Computed values

LaTe3 (Cmcm)
functional: rev-vdW-DF2
formation energy from the elements: -1.10 eV atom⁻¹